Computed values

| Compound | System | Functional | Sc 3d contribution to the orbital occupied by the extra electron at the optimized anion geometry [%] | Sc 4s contribution to the orbital occupied by the extra electron at the optimized anion geometry [%] | Fraction of the excess-electron orbital not spanned by the occupied free-atom shells at the anion equilibrium geometry [%] | RMS orbital radius of the additional electron in the relaxed negative ion [angstrom] |
|---|---|---|---|---|---|---|
| gaseous ScCl2(OSiMe3) | name: dichloro(trimethylsiloxo)scandium | ωB97M-V//ωB97X-D3(BJ) | 56 | 28 | 15 | 1.7 |